Calculated properties

r2SCAN run on Cu2ZnSiS4 (space group Pmn21), -1.5% biaxial strain in the (001) plane finished: frequency of the lowest Γ-point optical mode (negative values denote imaginary frequencies) = 65.92 1/cm, orientationally averaged electronic relative permittivity εr,∞ = 6.756, orientationally averaged refractive index in the long-wavelength limit = 2.599
r2SCAN run on BaLa2Se3 (space group P-3m1), +3.6% shear strain between [11-20] and [0001] finished: frequency of the lowest Γ-point optical mode (negative values denote imaginary frequencies) = 67.24 1/cm
r2SCAN run on monoclinic Ta2Cu (space group P2_1/m) finished: frequency of the lowest Γ-point optical mode (negative values denote imaginary frequencies) = 65.35 1/cm
r2SCAN run on orthorhombic In2S3 (space group Fddd) finished: frequency of the lowest Γ-point optical mode (negative values denote imaginary frequencies) = 44.31 1/cm, orientationally averaged electronic relative permittivity εr,∞ = 7.175, orientationally averaged refractive index in the long-wavelength limit = 2.679; vs experimental value: In2S3 (β, I41/amd): electronic permittivity 6.5 (300 K, n-type); In2S3 (γ, P-3m1): refractive index 3.06 (300 K, As-doped)
PBEsol run on CdZn5O6 (space group P31m) finished: frequency of the lowest Γ-point optical mode (negative values denote imaginary frequencies) = 78.94 1/cm, lattice thermal conductivity (κxx + κyy + κzz)/3 at 300 K = 15.20 W m⁻¹ K⁻¹, lattice thermal conductivity perpendicular to the c axis at 300 K = 14.68 W m⁻¹ K⁻¹, c-axis lattice thermal conductivity at 300 K = 16.24 W m⁻¹ K⁻¹, orientation-averaged phonon thermal conductivity at 300 K for isotopically pure material = 16.14 W m⁻¹ K⁻¹
r2SCAN run on orthorhombic Nb2Ni (space group Fmmm) finished: frequency of the lowest Γ-point optical mode (negative values denote imaginary frequencies) = 128.4 1/cm
r2SCAN run on hexagonal BaPdO3 (space group P6_3mc) finished: frequency of the lowest Γ-point optical mode (negative values denote imaginary frequencies) = 74.33 1/cm, orientationally averaged electronic relative permittivity εr,∞ = 5.292, orientationally averaged refractive index in the long-wavelength limit = 2.300, birefringence Δn (ne − no) = 0.675
r2SCAN run on wurtzite GaAs (space group P6_3mc), +2.25% [0001]/[11-20] shear strain finished: frequency of the lowest Γ-point optical mode (negative values denote imaginary frequencies) = 60.77 1/cm
rVV10 run on monoclinic NbW2S4Te2 (space group Cm), P = 3 GPa finished: frequency of the lowest Γ-point optical mode (negative values denote imaginary frequencies) = 78.20 1/cm
MACE-MPA-0 (machine-learned potential) run on Co2MnNiB2 (space group Fmm2), +2.25% shear strain between [001] and [100] finished: frequency of the lowest Γ-point optical mode (negative values denote imaginary frequencies) = 137.9 1/cm
PBEsol+D3 run on orthorhombic CaS3 (space group Aea2), in the SrS3 lattice finished: frequency of the lowest Γ-point optical mode (negative values denote imaginary frequencies) = -48.11 1/cm
PBEsol run on trigonal YScN2 (space group P3m1) finished: frequency of the lowest Γ-point optical mode (negative values denote imaginary frequencies) = 87.28 1/cm